r²SCAN+rVV10 predicts that trigonal Al13AsP10S3 (21-30) [P3] (remark: may be polar) has a surface energy of 1.06 J/m2.
GGA-PBEsol gives hexagonal Cu4S3 (10-11) [P63/m] a surface energy of 0.36 J/m2.
r²SCAN gives the (210) surface of BaAu2SnSe4 [P422] a surface energy of 0.32 J/m2.
r²SCAN gives the (11-20) surface of MnCo6Ni6B [R-3] a surface energy of 2.27 J/m2.